AuRh3B (R-3m, #166) | r²SCAN | ħω_p (intraband, unscreened) 5.06 eV | minimum unscreened plasma energy over polarizations 3.14 eV | lowest plasmon frequency 23.09 eV | localized surface plasmon resonance quality factor −ε_1/ε_2 at 633 nm 0.64 | solar energy absorption of an opaque layer 29 % | light transmittance τ_v of a 10 nm layer 25 %
RhLa6Se3S2 (C2/m, #12) | r2SCAN+rVV10 | ħω_p (intraband, unscreened) 2.36 eV | minimum unscreened plasma energy over polarizations 1.97 eV | lowest plasmon frequency 11.60 eV | solar energy absorption of an opaque layer 55 % | light transmittance τ_v of a 10 nm layer 64 % | bandwidth of hyperbolic dispersion 0.00 eV
Ru2Tm (P63/mmc, #194) | r²SCAN | ħω_p (intraband, unscreened) 4.01 eV | minimum unscreened plasma energy over polarizations 3.75 eV | localized surface plasmon resonance quality factor −ε_1/ε_2 at 633 nm 0.20 | solar energy absorption of an opaque layer 35 % | light transmittance τ_v of a 10 nm layer 14 % | mean imaginary part of the interband dielectric function from 800 to 2500 nm 53
PdSrP (I41md, #109) | r²SCAN | ħω_p (intraband, unscreened) 3.87 eV | minimum unscreened plasma energy over polarizations 3.51 eV | lowest plasmon frequency 13.84 eV | solar energy absorption of an opaque layer 54 % | light transmittance τ_v of a 10 nm layer 42 % | bandwidth of hyperbolic dispersion 0.00 eV
Mo4WV3 (P4/mmm, #123) | r²SCAN | ħω_p (intraband, unscreened) 7.47 eV | lowest plasmon frequency 11.14 eV | localized surface plasmon resonance quality factor −ε_1/ε_2 at 633 nm 0.07 | solar energy absorption of an opaque layer 34 % | light transmittance τ_v of a 10 nm layer 16 % | bandwidth of hyperbolic dispersion 0.00 eV
AgPt9Nb2 (P4/mmm, #123) | r²SCAN | ħω_p (intraband, unscreened) 3.04 eV | minimum unscreened plasma energy over polarizations 2.77 eV | solar energy absorption of an opaque layer 37 % | light transmittance τ_v of a 10 nm layer 10 % | bandwidth of hyperbolic dispersion 0.00 eV | mean imaginary part of the interband dielectric function from 800 to 2500 nm 44
Zn4Mg3Ca2 (Cmce, #64) | r²SCAN | ħω_p (intraband, unscreened) 4.22 eV | minimum unscreened plasma energy over polarizations 3.92 eV | lowest plasmon frequency 11.24 eV | localized surface plasmon resonance quality factor −ε_1/ε_2 at 633 nm 1.2 | solar energy absorption of an opaque layer 25 % | light transmittance τ_v of a 10 nm layer 30 %
Rh5NbSc2B2 (P4/mbm, #127) | r²SCAN | ħω_p (intraband, unscreened) 3.89 eV | minimum unscreened plasma energy over polarizations 1.94 eV | lowest plasmon frequency 20.52 eV | solar energy absorption of an opaque layer 45 % | light transmittance τ_v of a 10 nm layer 20 % | bandwidth of hyperbolic dispersion 0.00 eV
AgLiF5 (I-4, #82) | r²SCAN | ħω_p (intraband, unscreened) 3.08 eV | minimum unscreened plasma energy over polarizations 0.06 eV | lowest plasmon frequency 4.19 eV | interband absorption edge 14.76 eV | width of the transparent window on the high-energy side of the plasmon 10.56 eV | solar energy absorption of an opaque layer 60 %
ZnRh2Fe (P4/mmm, #123) | r²SCAN | ħω_p (intraband, unscreened) 5.14 eV | minimum unscreened plasma energy over polarizations 4.29 eV | solar energy absorption of an opaque layer 41 % | light transmittance τ_v of a 10 nm layer 14 % | bandwidth of hyperbolic dispersion 0.00 eV | mean imaginary part of the interband dielectric function from 800 to 2500 nm 20
Zn2AuCa5 (I4/mcm, #140) | r²SCAN | ħω_p (intraband, unscreened) 2.73 eV | minimum unscreened plasma energy over polarizations 2.36 eV | lowest plasmon frequency 10.35 eV | localized surface plasmon resonance quality factor −ε_1/ε_2 at 633 nm 1.1 | solar energy absorption of an opaque layer 29 % | light transmittance τ_v of a 10 nm layer 43 %
SnAlAu4Mg2 (R-3m, #166) | r²SCAN | ħω_p (intraband, unscreened) 6.62 eV | minimum unscreened plasma energy over polarizations 6.54 eV | lowest plasmon frequency 11.96 eV | localized surface plasmon resonance quality factor −ε_1/ε_2 at 633 nm 1.2 | solar energy absorption of an opaque layer 21 % | light transmittance τ_v of a 10 nm layer 17 %
IrTe5 (C2/m, #12) | r2SCAN+rVV10 | ħω_p (intraband, unscreened) 4.76 eV | minimum unscreened plasma energy over polarizations 4.53 eV | lowest plasmon frequency 18.63 eV | localized surface plasmon resonance quality factor −ε_1/ε_2 at 633 nm 0.41 | solar energy absorption of an opaque layer 34 % | light transmittance τ_v of a 10 nm layer 24 %
AlLa3C3 (Pmma, #51) | r2SCAN+rVV10 | ħω_p (intraband, unscreened) 2.60 eV | minimum unscreened plasma energy over polarizations 1.82 eV | lowest plasmon frequency 11.23 eV | localized surface plasmon resonance quality factor −ε_1/ε_2 at 633 nm 0.04 | solar energy absorption of an opaque layer 55 % | light transmittance τ_v of a 10 nm layer 41 %
GaZn6CuBa2 (R-3m, #166) | r²SCAN | ħω_p (intraband, unscreened) 3.20 eV | minimum unscreened plasma energy over polarizations 2.93 eV | lowest plasmon frequency 10.46 eV | localized surface plasmon resonance quality factor −ε_1/ε_2 at 633 nm 0.32 | solar energy absorption of an opaque layer 37 % | light transmittance τ_v of a 10 nm layer 22 %
Pt4SrSi4 (I422, #97) | r²SCAN | ħω_p (intraband, unscreened) 2.55 eV | minimum unscreened plasma energy over polarizations 2.49 eV | lowest plasmon frequency 17.62 eV | solar energy absorption of an opaque layer 58 % | light transmittance τ_v of a 10 nm layer 32 % | bandwidth of hyperbolic dispersion 0.00 eV
CuPdBa3 (P21/m, #11) | r²SCAN | ħω_p (intraband, unscreened) 2.02 eV | minimum unscreened plasma energy over polarizations 1.74 eV | lowest plasmon frequency 7.88 eV | localized surface plasmon resonance quality factor −ε_1/ε_2 at 633 nm 0.33 | solar energy absorption of an opaque layer 46 % | light transmittance τ_v of a 10 nm layer 42 %
Ag15Ca2Sr2 (R-3m, #166) | r²SCAN | ħω_p (intraband, unscreened) 4.90 eV | minimum unscreened plasma energy over polarizations 4.78 eV | lowest plasmon frequency 8.26 eV | localized surface plasmon resonance quality factor −ε_1/ε_2 at 633 nm 2.1 | solar energy absorption of an opaque layer 22 % | light transmittance τ_v of a 10 nm layer 49 %
Zr3Zn4 (I4/mmm) | r²SCAN | ħω_p (intraband, unscreened) 4.32 eV | minimum unscreened plasma energy over polarizations 2.65 eV | lowest plasmon frequency 15.38 eV | localized surface plasmon resonance quality factor −ε_1/ε_2 at 633 nm 0.00 | solar energy absorption of an opaque layer 40 % | light transmittance τ_v of a 10 nm layer 23 %
Cr4W5V (P4/mmm, #123) | r²SCAN | ħω_p (intraband, unscreened) 4.90 eV | minimum unscreened plasma energy over polarizations 4.41 eV | lowest plasmon frequency 12.31 eV | solar energy absorption of an opaque layer 37 % | light transmittance τ_v of a 10 nm layer 14 % | bandwidth of hyperbolic dispersion 0.00 eV
La3Ni4As4 (Immm) | r²SCAN | ħω_p (intraband, unscreened) 2.31 eV | minimum unscreened plasma energy over polarizations 1.30 eV | lowest plasmon frequency 14.64 eV | solar energy absorption of an opaque layer 52 % | light transmittance τ_v of a 10 nm layer 34 % | bandwidth of hyperbolic dispersion 0.00 eV
Ce7O12 (R-3, #148) | r2SCAN+U | ħω_p (intraband, unscreened) 0.23 eV | lowest plasmon frequency 0.28 eV | interband absorption edge 3.40 eV | width of the transparent window on the high-energy side of the plasmon 3.11 eV | solar energy absorption of an opaque layer 85 % | light transmittance τ_v of a 10 nm layer 94 %
FeRuSi2 (Pmma) | r²SCAN | ħω_p (intraband, unscreened) 3.89 eV | minimum unscreened plasma energy over polarizations 3.36 eV | lowest plasmon frequency 23.96 eV | solar energy absorption of an opaque layer 51 % | light transmittance τ_v of a 10 nm layer 27 % | bandwidth of hyperbolic dispersion 0.00 eV
cubic Laves phase Rh2Gd | r²SCAN | ħω_p (intraband, unscreened) 3.62 eV | lowest plasmon frequency 9.90 eV | localized surface plasmon resonance quality factor −ε_1/ε_2 at 633 nm 0.58 | solar energy absorption of an opaque layer 34 % | light transmittance τ_v of a 10 nm layer 19 % | mean imaginary part of the interband dielectric function from 800 to 2500 nm 59